Computed values

| formula | system | theory | remark | bulk energy difference ΔE, parent phase minus monoclinic (P21/c) phase [meV per cation] |
|---|---|---|---|---|
| free-standing (101) slab of tetragonal (P42/nmc) HfO$_2$ with 5 cation layers | indexing cell: 3.6 × 3.6 × 5.2 Å, in-plane lattice: relaxed, reference area: as cut, surfaces: bare | one-shot HSE06 on r2SCAN+rVV10 orbitals and geometries | not checked against measurements | 155.5 |
| Pbcn ZrO$_2$ (010) slab in vacuum (4 cation layers) | hkl relative to a 5.0 Å × 5.6 Å × 5.2 Å cell, unpassivated | one-shot HSE06 on r2SCAN+rVV10 orbitals and geometries | not checked against measurements | 108.6 |